DFT results

r²SCAN ΔSCF on r²SCAN+rVV10 geometries gives an Al atom (bonded to 3 C, and to F of the surface) of intact adsorbed AlEt3 on β-Si3N4(0001) with 6.0 F and 6.0 NH per nm² (coverage 0.67 per nm²) (remark: its lab check passed, but had no case like this; its calibration, in a metal, may not carry over; at best metastable, as a reacted form is lower) a core-level Al 2p3/2 binding energy (from the vacuum level of the adsorbate-free surface, calibrated to one measured line) of 77.67 eV.

HSE06 ΔSCF on r²SCAN+rVV10 geometries predicts that a surface Al atom (bonded to 3 N, and to Cl of the adsorbate; 0.1 Å below the adsorbate-free surface's top heavy atom) beside intact adsorbed Cl2 on clean AlN(101̄0) slab (adsorbate coverage of 1.08 per nm²) (remark: its lab check passed, but had no case like this; its calibration, in a metal, may not carry over; at best metastable, as a reacted form is lower) has a core-level Al 2p3/2 binding energy (from the vacuum level of the adsorbate-free surface, calibrated to one measured line) of 78.30 eV.

PBEsol ΔSCF on r²SCAN+rVV10 geometries predicts that a surface Al atom (bonded to 5 O, and to S of the adsorbate; 1.5 Å below the adsorbate-free surface's top heavy atom) beside reacted EtSH (split into C2H5S (on Al) and H (on O)) on (11̄02) face of alpha-phase Al₂O₃, hydroxylated to 4.1 terminally bound and 4.1 bridge-bonded OH per nm² (adsorbate coverage of 0.82 per nm²) (remark: its lab check passed, but had no case like this; its calibration, in a metal, may not carry over; other products may be lower) has a core-level Al 2p3/2 binding energy (from the vacuum level of the adsorbate-free surface, calibrated to one measured line) of 78.69 eV.

r²SCAN ΔSCF on r²SCAN+rVV10 geometries predicts that a surface Al atom (bonded to 9 Al, and to C of the adsorbate; level with the adsorbate-free surface's top heavy atom) beside the adsorbed product of the step CCTBA → CO* + C11H10Co2O5* (CCTBA dissociates at its Co-C bond) on bare (111)-oriented aluminum surface (adsorbate coverage of 0.91 per nm²) (remark: its lab check passed, but had no case like this; the product may have lower forms) has a core-level Al 2p3/2 binding energy (from the Fermi level, calibrated to one measured line) of 72.91 eV, a core-level Al 2p3/2 binding-energy shift (relative to the substrate's own line) of 0.26 eV, an initial-state part of the Al 2p3/2 shift (relative to the substrate's own line) of 0.16 eV and a final-state (screening) part of the Al 2p3/2 shift (relative to the substrate's own line) of 0.10 eV.